According to PBEsol+D3, BaSr<sub>2</sub>Cu<sub>3</sub>As<sub>3</sub> [R32] (remark: doubtful: it includes the strain energy of another functional's geometry) has an energy of mixing from SrCuAs and BaCuAs in the P-6m2 structure of 10.47 meV/atom.